DFT results

monoclinic Au2InSn (Pm) by r2SCAN → average partial charge on gold by Bader partitioning -0.74 e, average partial charge on indium by Bader partitioning 0.75 e, average partial charge on tin by Bader partitioning 0.73 e
monoclinic Pb2TeO5 (C2/c) by r2SCAN → average partial charge on lead by Bader partitioning 1.43 e, average partial charge on tellurium by Bader partitioning 3.38 e, average partial charge on oxygen by Bader partitioning -1.25 e
hexagonal Zr2Co12P7 (P-6) by r2SCAN → average partial charge on zirconium by Bader partitioning 1.76 e, average partial charge on cobalt by Bader partitioning 0.11 e, average partial charge on phosphorus by Bader partitioning -0.68 e
ScTiIrO6 (P-31c) by r2SCAN → average partial charge on scandium by Bader partitioning 2.18 e, average partial charge on titanium by Bader partitioning 2.34 e, average partial charge on iridium by Bader partitioning 2.02 e, average partial charge on oxygen by Bader partitioning -1.09 e
TiTaSe4 (P2/m) by r2SCAN+rVV10 → average partial charge on titanium by Bader partitioning 1.66 e, average partial charge on tantalum by Bader partitioning 1.81 e, average partial charge on selenium by Bader partitioning -0.87 e
tetragonal Mg3Au2In (P4/mmm) by r2SCAN → average partial charge on magnesium by Bader partitioning 1.59 e, average partial charge on gold by Bader partitioning -1.83 e, average partial charge on indium by Bader partitioning -1.09 e
C11H11ClN2O6S (P-1) by r2SCAN+rVV10 → average partial charge on carbon by Bader partitioning 0.12 e, average partial charge on hydrogen by Bader partitioning 0.18 e, average partial charge on oxygen by Bader partitioning -1.16 e, average partial charge on nitrogen by Bader partitioning -1.41 e, average partial charge on sulfur by Bader partitioning 3.14 e, average partial charge on chlorine by Bader partitioning 3.28 e
Y3Ag3Al8 (Immm) by r2SCAN → average partial charge on yttrium by Bader partitioning 1.55 e, average partial charge on silver by Bader partitioning -1.24 e, average partial charge on aluminum by Bader partitioning -0.12 e
La5Fe2Cu (I4/mcm) by r2SCAN → average partial charge on lanthanum by Bader partitioning 0.80 e, average partial charge on iron by Bader partitioning -1.19 e, average partial charge on copper by Bader partitioning -1.60 e
tetragonal Pd4CuZn5 (P4/mmm) by r2SCAN → average partial charge on palladium by Bader partitioning -0.47 e, average partial charge on copper by Bader partitioning -0.17 e, average partial charge on zinc by Bader partitioning 0.41 e
K2As (R-3m) by r2SCAN+rVV10 → average partial charge on potassium by Bader partitioning 0.72 e, average partial charge on arsenic by Bader partitioning -1.44 e
orthorhombic RbPbAlTe3 (Cmcm) by r2SCAN+rVV10 → average partial charge on rubidium by Bader partitioning 0.80 e, average partial charge on lead by Bader partitioning 0.78 e, average partial charge on aluminum by Bader partitioning 1.91 e, average partial charge on tellurium by Bader partitioning -1.17 e
monoclinic Mg3NiGa3 (C2/m) by r2SCAN → average partial charge on magnesium by Bader partitioning 1.55 e, average partial charge on nickel by Bader partitioning -1.14 e, average partial charge on gallium by Bader partitioning -1.17 e
hexagonal CrNiP (P-62m) by r2SCAN → average partial charge on chromium by Bader partitioning 1.02 e, average partial charge on nickel by Bader partitioning -0.05 e, average partial charge on phosphorus by Bader partitioning -0.97 e
tetragonal Zr2MoGa (P4/mmm) by r2SCAN → average partial charge on zirconium by Bader partitioning 1.16 e, average partial charge on molybdenum by Bader partitioning -1.09 e, average partial charge on gallium by Bader partitioning -1.24 e
C36H28N2NiO2 (P-1) by r2SCAN+rVV10 → average partial charge on nitrogen by Bader partitioning -1.27 e, average partial charge on hydrogen by Bader partitioning 0.05 e, average partial charge on nickel by Bader partitioning 1.04 e, average partial charge on carbon by Bader partitioning 0.07 e, average partial charge on oxygen by Bader partitioning -1.17 e